RbZnInCl₆ (space group P312) by SevenNet-0 (machine-learned potential) → elastic constant C44 5.04 GPa, Poisson's ratio (Voigt–Reuss–Hill average) 0.331, polycrystalline longitudinal sound velocity 2.806 km s⁻¹, transverse wave speed cT in a polycrystalline solid 1.409 km s⁻¹, ΘD (elastic) 150.2 K
Ca₃TaO₆ (space group C2/m) by MACE-MPA-0 (machine-learned potential) → formation energy per atom -3.0 eV per atom
Ga2Al4P5As (space group P3m1), -4.5% biaxial strain in the (0001) plane, other dimensions held by GFN1-xTB (tight binding) → strain energy per atom 52.22 meV/atom, mean in-plane stress σ∥ (positive = tensile) -9.656 GPa
CoPd₅C₂ (space group C2) by HSE → density of states within about 0.2 eV of the Fermi energy 0.334 states/eV per atom
W₂P₃ (space group C2/m) by PET-OMat-S (machine-learned potential) (remark: without LO-TO splitting) → ω_max(Γ) 467 cm⁻¹
Hf2Nb2B3 (space group C2/m), -1% biaxial strain in the (001) plane by GGA-PBEsol → average volume per atom 14 A^3/atom
Be₂Mg₅S₄Se₃ (space group R3m) by PET-MAD-S 1.6+D3(BJ) (machine-learned potential) → average volume per atom 21 A^3/atom
MgAu₂Ga (space group Fm3̄m) by PET-OMat-S (machine-learned potential) → arithmetic mean of the Voigt and Reuss shear moduli 9.38 GPa, isotropic Young's modulus in the Voigt–Reuss–Hill (VRH) scheme 27.08 GPa, elastic constant C11 83.47 GPa, elastic constant C12 79.06 GPa, elastic constant C44 21.80 GPa, Poisson's ratio (Voigt–Reuss–Hill average) 0.444
V3Nb2 (space group R-3m) by RPA@r2SCAN → formation energy per atom 0.0 eV per atom
Ta₂CoAg (space group Pmm2), lattice fixed to that of Mo₂CoAg by optB88-vdW → theoretical band gap 0.0 eV
Ba2MgB2O6 (space group R-3m) by r²SCAN → formation energy per atom -3.1 eV per atom
Ir3Si (space group I4/mcm), -3% biaxial strain in the (110) plane by r²SCAN (remark: doubtful: the average over energy may be far from the value at the Fermi level itself, and can even change the other way) → density of states within about 0.2 eV of the Fermi energy 0.568 states/eV per atom
C₂H₆Zn (space group P2₁/c), pressurized to 2 GPa by r2SCAN+rVV10 → CBM effective mass 0.91 m_0
tetragonal barium peroxide by GGA-PBEsol → elastic constant C33 146.9 GPa, elastic constant C44 28.98 GPa, Poisson's ratio (Voigt–Reuss–Hill average) 0.288, polycrystalline longitudinal sound velocity 4.782 km s⁻¹, transverse wave speed cT in a polycrystalline solid 2.610 km s⁻¹, ΘD (elastic) 341.9 K
lead zirconate (space group R3̄c), +3% shear, axes [11̄00] and [0001] by HSE06+BSE → median energy of optical excitations 5.953 eV
NiAgIr₆ (space group P4/mmm) by HSE → elastic constant C13 232.2 GPa, elastic constant C33 421.7 GPa, elastic constant C44 144.2 GPa, highest spin moment of any atom 1.214 Bohr magnetons, Poisson's ratio (Voigt–Reuss–Hill average) 0.318, polycrystalline longitudinal sound velocity 4.887 km s⁻¹